Formula & Space group & Case & Method & Theoretical minimum vertical band gap [eV] \\
\hline
YSiGeNbS8 & I-4m2 & -1% biaxial strain in the (001) plane & HSE06@PBE & 1.921 \\